crystal & symmetry & system & method & result \\
\hline
O3-NaScO$_2$ & - & - & PBEsol & median energy of optical excitations 8.076 eV \\
PbSnO3 & R-3c & - & HSE06+BSE & median energy of optical excitations 6.131 eV \\
YSeCl & No. 59 & - & MS1 & median energy of optical excitations 6.794 eV \\
Li$_2$BaSiO$_4$ (lithium barium orthosilicate) & No. 121 & +2% biaxial strain in the (100) plane & G0W0+BSE & median energy of optical excitations 10.61 eV \\
K3Ag3SbAs & R3m & at 1.5 GPa & PBEsol & median energy of optical excitations 2.693 eV \\
Al$_6$NP$_4$As & No. 156 & - & r²SCAN & median energy of optical excitations 5.387 eV \\
Cu2MoSe4 & I-42m & +3.6% shear strain between [100] and [001] & r2SCAN+rVV10 & median energy of optical excitations 3.422 eV; ΔE vs. the undeformed cell 1.178 meV/atom; shear stress τ 0.452 GPa \\
Li2AgF3 & P-3m1 & - & r²SCAN & median energy of optical excitations 9.966 eV \\
chalcopyrite ZnSnP2 & I-42d & -1% biaxial strain in the (001) plane & r²SCAN & median energy of optical excitations 4.364 eV; ΔE vs. the undeformed cell 1.751 meV/atom; direction-averaged in-plane stress σ$_{ip}$ (positive for tension) -1.211 GPa \\
Ag2InGaO4 & P-31m & - & M06-HF & median energy of optical excitations 16.45 eV \\
La$_2$AlInO$_6$ & No. 148 & - & r²SCAN & median energy of optical excitations 8.974 eV \\
Au$_3$NbSe$_3$Te & No. 160 & - & TASK & median energy of optical excitations 4.170 eV \\